We ran PBEsol on r2SCAN geometries on vacancy-assisted copper migration in NiAl (nickel monoaluminide) (Pm3̄m) (Ni-site species + V_Ni pair, chemical-potential range cut off by elemental precipitation or spontaneous vacancies, stability against other compounds not imposed) (remark: the same calculation in r2SCAN missed its lab check; an upper bound; diffusion in real samples may be far faster) and found that its activation energy of diffusion with equilibrium vacancies, Ni-rich is 3.79 eV and its activation energy of diffusion with equilibrium vacancies, Al-rich is 2.67 eV.
When CHCHO(a) → HCO(a) + CH(a) on the molybdenum (321) surface is calculated with harmonic transition-state theory on optB88-vdW//rev-vdW-DF2 (remark: the same calculation in rev-vdW-DF2 missed its lab check on barriers), the log₁₀ of the forward rate constant k_f (s⁻¹) at 200 °C is 3.6, the log₁₀ of the forward rate constant k_f (s⁻¹) at 300 °C is 5.2, the log₁₀ of the forward rate constant k_f (s⁻¹) at 400 °C is 6.4 and the log10 k_b (s⁻¹ per site, unit coverages) at 300 °C is 3.8.